Ge₄Se₃S (space group P1̄), As dopant on a S site (As_S), alloy with an ordered atomic arrangement by DD-RSH-CAM → distance from the As atom to its nearest neighbour, Ge (charge 0) 2.52 Å, displacement of the As atom from the lattice site (charge 0) 0.28 Å, distance from the As atom to its nearest neighbour, Ge (charge -1) 2.53 Å, displacement of the As atom from the lattice site (charge -1) 0.18 Å
germanium, As interstitial defect (Asᵢ) by r2SCAN meta-GGA → distance from the As atom to its nearest neighbour, Ge (charge +1) 2.42 Å, distance from the As atom to its nearest neighbour, Ge (charge 0) 2.34 Å, distance from the As atom to its nearest neighbour, Ge (charge -1) 2.28 Å